First-principles data

We ran LDA on lutetium-doped Al0.83Sc0.17N, hexagonal BN-like polymorph with planarity enforced, 4.17% cation-site doping (fully relaxed, single Al38Sc8Lu2N48 SQS) (remark: not checked against measurements) and found that its a-axis lattice constant is 3.365 Å and its c is 4.212 Å.
When B3-type AlN with B at 20.8% cation-site occupancy (fully relaxed, single Al38B10N48 SQS) is calculated with r2SCAN (remark: not checked against measurements), the a-axis lattice constant is 4.225 Å.